DFT results

Compound, Space group, System, Theory, Remark, Mean electron mass [m_e]
Sr₅Bi₂OTe, "P4/mmm, No. 123", at 1.5 gigapascals, PBEsol, -, 0.18
PbPdSe₂O₆, "C2/c, No. 15", -, r2SCAN, -, 1.77
calcium metaborate, "Cccm, No. 66", -, LDA, -, 1.09
Be₃HgS₄, "P4̄3m, No. 215", cell parameters taken from Be₃HgSe₄, r2SCAN, -, 0.21
Rb₂AuBr₇, "I4/mmm, No. 139", -, M06-SX, -, 0.47
SnHg₃S₄, "P4̄3m, No. 215", -1% equibiaxial strain in (001), r2SCAN, -, 0.31
C₆H₄N₂O, "P2₁/c, No. 14", at 0.5 gigapascals, r2SCAN+D4, doubtful: the result may have an error that comes from the set-up or the analysis, 8.17
RuAuF₆, "R3̄m, No. 166", -, r2SCAN, doubtful, 2.41
CsCuF₆, "R3̄, No. 148", +1% equibiaxial strain in (101̄0), PBEsol, doubtful, 2.87
aluminum tetraoxycarbide, "Cmc2₁, No. 36", +1% equibiaxial strain in (001), HSE06, -, 0.39
Mg₃Pb₃Se₅Te, "P3m1, No. 156", cell parameters taken from Mg₃Cd₃Se₅Te, HLE16, -, 0.79
SbAlBr₆, "C2/m, No. 12", -, r2SCAN+D3(BJ), -, 2.15
NaAgI₆, "P1̄, No. 2", +1.5% equibiaxial strain in (001), MS-PBEl, -, 1.30
ordered Cd₀.₅Hg₀.₂₅Zn₀.₂₅Te, "Cm, No. 8", -, GLLB-SC, -, 0.05
Mg3Zn4Te7, Cm, -, LDA, -, 0.11
Ge₃Cl₈, "F4̄3c, No. 219", -, HSE06+D3(BJ), -, 1.04